DFT results

Formula	Space group	System	Method	Result
VTaCu6Te8	P-4m2, No. 115	-	HSE06 hybrid DFT	E_f -0.38 eV/atom
ZrHfSi4C6	Cm, No. 8	-	MACE-MPA-0 (machine-learned potential)	cell volume per atom 12.0 A^3/atom
PdCsO6Br	P312, No. 149	(11-20) biaxial strain, ε = +1.5%	r2SCAN meta-GGA	cell volume per atom 16.9 A^3/atom
C16H4Cl4N4	P-1, No. 2	-	HSE06+D3	maximum distance from H to its first-shell neighbors 1.083 Å